DFT results

BEEF-vdW on rev-vdW-DF2 geometries run on bare Cu(100), ordered monolayer of the phosphonic acid C12H11O3P (R-PO(OH)2 → RPO3H* + ½ H2, R = biphenyl-4-yl), 4.51 molecules per nm², 2 per cell (remark: this kind of calculation missed its lab check; such changes were mostly too negative) finished: work function difference (coated minus uncoated) = -1.59 eV
rev-vdW-DF2 run on bare monoclinic HfO2(-111), ordered monolayer of the thiol C2H6S (R-SH → RS* + H*, R = ethyl, H* on a surface anion), 4.58 molecules per nm², 2 per cell (remark: this kind of calculation missed its lab check; such changes were mostly too negative; protons moved, so the layer isn't quite the equation's product) finished: surface-dipole contribution to the work function change on coating (vacuum-level step, no band bending) = -0.96 eV